formula	case	functional	remark	core-level Mo 3d5/2 binding energy (from the Fermi level, calibrated to one measured line) [eV]	core-level Mo 3d5/2 binding-energy shift (relative to the substrate's own line) [eV]	initial-state part of the Mo 3d5/2 shift (relative to the substrate's own line) [eV]	final-state (screening) part of the Mo 3d5/2 shift (relative to the substrate's own line) [eV]
Mo(110) (clean surface)	surface Mo atom (bonded to 10 Mo, and to 2 C of the adsorbate; 0.1 Å above the adsorbate-free surface's top heavy atom; one of 3 alike) beside the adsorbed product of the step RuCp2 → Ru(C5H5)* + C5H5*, coverage 0.89 per nm²	r2SCAN ΔSCF on r2SCAN+rVV10 geometries	its lab check passed, but had no case like this; the product may have lower forms	227.83	-0.07	0.06	-0.13